Experimentally, SiO2 (quartz, P3121) has a mean surface energy of 0.78 J/m² (powder). When the (0001) face of quartz (silica) (P3_221, #154) (7.3 Å thick layer) is calculated with PBEsol, the surface energy γ is 2.39 J/m². When the NbSiC2(10-10) surface (P6_3mc, #186) (11.0 Å thick layer) is calculated with PBE (remark: doubtful: it includes the strain energy of another functional's geometry), the surface energy γ is 1.46 J/m².